Ni<sub>13</sub>In<sub>9</sub> [C2/m] (r²SCAN geometry, b < c < a setting) was studied in LAK, where its ρλ product (constant mean free path, from the direction-averaged conductivity) equals 18.0 ×10⁻¹⁶ Ω m².
Pb-site Y in macedonite (lead(II) titanate) (optimal growth conditions for doping, Y at -6 eV and Pb at 0 eV on a chemical-potential scale where the pure elements are 0) was studied in r2SCAN with HSE06 band edges (remark: not checked against measurements), where its charge-state +1 formation energy (E<sub>F</sub> at the VB maximum) equals -1.62 eV, its charge-state 0 formation energy (E<sub>F</sub> at the VB maximum) equals 1.34 eV and its formation energy (E<sub>F</sub> = E<sub>g</sub>/2) equals -0.10 eV.
Within r2SCAN+rVV10//rev-vdW-DF2, SiHOC(CH<sub>3</sub>)(CHC(CH<sub>3</sub>)(O)) adsorbed at the Ni/Si-terminated (111) face of NiSi (remark: the same calculation in rev-vdW-DF2 missed its lab check) is found to have a ΔE<sub>form</sub> (ref. CH<sub>4</sub>(g), H<sub>2</sub>O(g), SiH<sub>4</sub>(g), H<sub>2</sub>(g)) of 3.12 eV.
gaseous BH2(tBu) was studied in PBE0-D3(BJ), where its total dipole moment equals 0.67 D, its E<sub>HOMO</sub> equals -8.11 eV, its computed HOMO–LUMO gap equals 6.92 eV, its ZPVE equals 370.6 kJ mol⁻¹, its absolute entropy at 298 K (standard state) equals 334 J/(mol K) and its harmonic wavenumber of the most intense infrared absorption equals 2638 cm⁻¹.